Simulation summary

K5H3F2 (C2/m), (110) surface, 14.6 Å film / GGA-PBEsol / γ_surf: 0.43 J/m2
barium copper oxide Ba₂CuO₄ (I4/mmm, no. 139), (001) surface plane, 19.1-Å-thick slab / GGA-PBEsol (remark: doubtful) / γ_surf: 0.37 J/m2
AmI₂ (americium diiodide) (P2₁/c, no. 14), (001) surface plane, 11.4-Å-thick slab / GGA-PBEsol / γ_surf: 0.30 J/m2
V8AlGe2 (C2/m), (001) surface, 5.6 Å film / GGA-PBEsol / γ_surf: 2.66 J/m2
UIr₃ intermetallic (Pm3̄m, no. 221), (111) surface plane, 11.6-Å-thick slab / r²SCAN+SOC (remark: doubtful: it includes the strain energy of another functional's geometry) / γ_surf: 2.22 J/m2
Nb5Ru (P4/mmm), (110) surface, 4.5 Å film / r²SCAN / γ_surf: 2.41 J/m2
nickel aluminum germanide NiAlGe (F4̄3m, no. 216), (110) surface plane, 5.9-Å-thick slab / HSEsol (remark: doubtful: it includes the strain energy of another functional's geometry) / γ_surf: 1.68 J/m2
In2AsSb (C2/m), (010) surface, 10.1 Å film / GGA-PBEsol / γ_surf: 0.49 J/m2
Co₂AgAl₄ intermetallic (R3̄m, no. 166), (112̄0) surface plane, 5.6-Å-thick slab / GGA-PBEsol / γ_surf: 1.65 J/m2
WRuNi2 (I4/mmm), (100) surface, 3.6 Å film / optPBE-vdW (remark: doubtful: it includes the strain energy of another functional's geometry) / γ_surf: 2.60 J/m2
RhPd₂In₆ intermetallic (P3̄m1, no. 164), (112̄0) surface plane, 6.7-Å-thick slab / HSE (remark: doubtful: it includes the strain energy of another functional's geometry) / γ_surf: 0.91 J/m2
Ag2Al3 (R-3m), (10-11) surface, 5.1 Å film / EAM (force field) / γ_surf: 1.10 J/m2